(11-20)-oriented trigonal PbGe3 surface in P3m1, 10.5-Å-thick slab | GGA-PBE | density of states within about 0.2 eV of the Fermi level: 0.309 states/eV per atom
MgZnAl8Hf2N12 in Cm | GGA-PBEsol | mean distance from Mg to its 4 nearest neighbours: 2.098 Å | mean distance from Zn to its 4 nearest neighbours: 2.080 Å